{"formula": "VTaO₅ (110)", "sg": "C2/c, #15", "xc": "r2SCAN+U+rVV10", "valence band maximum below the vacuum level [eV]": 9.08}
{"formula": "AlIn₈As₉ (100)", "sg": "I-4m2, #119", "xc": "r2SCAN+rVV10", "valence band maximum below the vacuum level [eV]": 5.18}
{"formula": "InZnSbTe (010)", "sg": "Pmn2₁, #31", "xc": "r2SCAN+rVV10", "valence band maximum below the vacuum level [eV]": 4.80}
{"formula": "HfTl₂O₃ (001)", "sg": "Pnma, #62", "xc": "r2SCAN meta-GGA", "valence band maximum below the vacuum level [eV]": 5.32}
{"formula": "Al₃CuPN₅ (101)", "sg": "P2₁, #4", "xc": "r2SCAN meta-GGA", "valence band maximum below the vacuum level [eV]": 4.12}
{"formula": "ZnBe(CN2)2", "sg": "I-42d", "case": "(110) surface", "xc": "r2SCAN meta-GGA", "valence band maximum below the vacuum level [eV]": 6.31}
{"formula": "BaCHF2", "sg": "P-3", "case": "(0001) surface", "xc": "r2SCAN+rVV10", "valence band maximum below the vacuum level [eV]": 4.80}
{"formula": "Na₃CuN₄O₁₂ (01-18)", "sg": "R-3, #148", "xc": "r2SCAN+U+rVV10", "valence band maximum below the vacuum level [eV]": 5.25}
{"formula": "Nb₆I₁₃F (010)", "sg": "Cc, #9", "xc": "r2SCAN+rVV10", "valence band maximum below the vacuum level [eV]": 5.28}
{"formula": "P4S3I2", "sg": "Pnma", "case": "(101) surface", "xc": "r2SCAN+rVV10", "valence band maximum below the vacuum level [eV]": 6.12}
{"formula": "AlN (10-10)", "xc": "r2SCAN meta-GGA", "valence band maximum below the vacuum level [eV]": 5.79, "measured": "AlN (P63mc): ionisation energy = 9.5 eV (air-exposed epitaxial film, unchanged after sputter and anneal, synchrotron ARUPS)"}
{"formula": "Ti₄Sr₃Cs₂O₁₁F₂ (100)", "sg": "Fmm2, #42", "xc": "r2SCAN meta-GGA", "valence band maximum below the vacuum level [eV]": 2.81}
{"formula": "CuO₂ (001)", "sg": "Pbca, #61", "xc": "r2SCAN+U", "valence band maximum below the vacuum level [eV]": 5.82}
{"formula": "Sn₂AgNa₃S₆ (131)", "sg": "C2/m, #12", "xc": "r2SCAN+rVV10", "valence band maximum below the vacuum level [eV]": 5.30}
{"formula": "Ag2SeO4", "sg": "Fddd", "case": "(111) surface", "xc": "r2SCAN meta-GGA", "valence band maximum below the vacuum level [eV]": 5.87}
{"formula": "GeSb₄S₈ (100)", "sg": "F-43m, #216", "xc": "r2SCAN meta-GGA", "valence band maximum below the vacuum level [eV]": 5.35}